Calculated properties

* a-InGaZnO4 (cooling rate 270 K/ps), Zn atom (bonded to 4 O at 1.92 to 2.03 Å), quenched structure 7, no defects: LAK on r2SCAN geometries (remark: such values missed their lab check; a learned potential made the glass) quadrupole coupling C_Q of ⁶⁷Zn -24.4 MHz